Calculated properties

Hf_S in free-standing monolayer 2H-MoS$_{2}$ was studied in dielectric-dependent range-separated hybrid r²SCAN (remark: a charge is only barely stable), where its equilibrium charge state at midgap equals 0.00 e, its maximum stable charge state equals 1 e and its q$_{min}$ (stable charge states) equals -1 e.
MoF$_{6}$ on an otherwise clean Ir(111) surface (molecular adsorbate, areal density 0.98 nm⁻²) was studied in r²SCAN+rVV10 (remark: partly dissociated, with a bond stretched by over 18%), where its deformation energy of the surface equals 0.25 eV, its distortion energy of the adsorbate, E$_{dist}$,ads equals 5.49 eV, its interaction energy of the strained adsorbate and surface in the distortion/interaction analysis equals -6.73 eV and its non-local dispersion part of the adsorption energy equals -0.60 eV.
A complex of interstitial H and a substitutional Cl impurity at the O site ($\mathrm{H_{i}}$–$\mathrm{Cl_{O}}$) in cuprite (Cu$_{2}$O) (ground-state configuration in each charge state) was studied in HSEsol (remark: the supercell may bias an open shell's anisotropy; not checked against measurements), where its lowest principal value of the elastic dipole tensor for q = -1, E$_{F}$ = E$_{VBM}$ (positive = expansive) equals -5.2 eV, its intermediate principal value of the elastic dipole tensor (positive = expansive) for charge state -1, Fermi level at the VBM equals -1.6 eV and its most positive principal value of the elastic dipole tensor for charge state -1, Fermi level pinned at the VBM (positive for an expansive defect) equals 3.2 eV.
Ru-site Al in the Σ5 (310)/[001] symmetric tilt GB of RuAl with the CsCl structure (with 3.55 solute atoms per square nanometre) was studied in r²SCAN, where its d$_{min}$(Al-Ru) equals 2.45 Å, its min. Al-Al interatomic distance, d$_{min}$ equals 2.61 Å and its expansion normal to the boundary relative to the clean boundary equals 0.06 Å.